- Sc₂CoCu intermetallic (P4/mmm): r2SCAN average volume of scandium atoms by Bader partitioning 11.2 Å3, average volume of cobalt atoms by Bader partitioning 21.1 Å3, average volume of copper atoms by Bader partitioning 21.7 Å3
- copper gold sulfide Cu₃AuS₂ (P1): HSE06 computed smallest direct band-gap energy E_g,dir 1.75 eV, computed electronic band gap E_g with SOC included 1.12 eV, computed smallest same-k valence-to-conduction gap with SOC 1.67 eV
- rubidium gadolinium cadmium sulfide RbGdCdS₃ (Cmcm): r2SCAN+rVV10 shifted to the HSE06 gap refractive index n (λ → ∞) 2.19, optical dielectric constant 4.81, RI at 589 nm 2.29, optical anisotropy Δn in the long-wavelength limit 0.111, refractive-index anisotropy at 589 nm 0.132, V_d 16
- Hf₃ZrPt₁₂ intermetallic (P4/mmm): r2SCAN hyperbolic bandwidth 0.00 eV, mean imaginary dielectric constant ε₂ due to interband transitions at wavelengths of 800 to 2500 nm 9.1
- Hf2ON2 (P1): r2SCAN + SOC valence-band spin splitting 0.00 meV, k-linear spin-splitting coefficient of the valence band 0.10 eV Å, conduction-band spin splitting 0.00 meV, conduction-band spin-splitting coefficient α 0.07 eV Å
- Zr4Ti3 (P63/m): r2SCAN plasma energy 2.13 eV, RMS Fermi velocity 1.92 ×10⁵ m/s, interconnect figure of merit ρλ 23.4 ×10⁻¹⁶ Ω m², min. plasma freq. 1.76 eV, max. plasma freq. 2.73 eV, ρλ along the most favorable axis 15.9 ×10⁻¹⁶ Ω m²
- Ti2VPt (P42/mmc): r2SCAN main component V_zz of the EFG tensor at Ti 4.57 ×10²¹ V/m², (V_xx − V_yy)/V_zz at the Ti site 0.27, absolute value of the nuclear quadrupole coupling constant of titanium 27.3 MHz, maximum titanium nuclear quadrupole resonance (NQR) frequency 5.81 MHz, main component V_zz of the EFG tensor at V 0.76 ×10²¹ V/m², (V_xx − V_yy)/V_zz at the V site 0.00
- potassium indium uranium bromide K₂InUBr₆ (C2/m): r2SCAN+U d_NN(U–Br) 2.92 Å, d_NN(In–Br) 3.22 Å, d_NN(K–Br) 3.30 Å
- Ag₄Au₃Zn intermetallic (Immm): r2SCAN computed electronic band gap E_g with SOC included 0.00 eV
- Sr₃Mg₂Bi₄ intermetallic (C2/m): r2SCAN+rVV10 DOS at the Fermi level 0.59 per eV per atom
- LaNiZn intermetallic (C2/m): r2SCAN unscreened Drude ħω_p 3.30 eV, smallest eigenvalue of the unscreened plasma frequency tensor 2.88 eV, first (lowest) plasmon energy 12.25 eV, plasmonic quality factor −ε_1/ε_2 at 633 nm 0.24, solar absorptance α_s (opaque) 40 %, daylight transmission at 10 nm thickness 28 %
- CaZr₄Ru₅ intermetallic (P4/mmm): r2SCAN average volume of calcium atoms by Bader partitioning 13.0 Å3, average volume of zirconium atoms by Bader partitioning 13.0 Å3, average volume of ruthenium atoms by Bader partitioning 22.7 Å3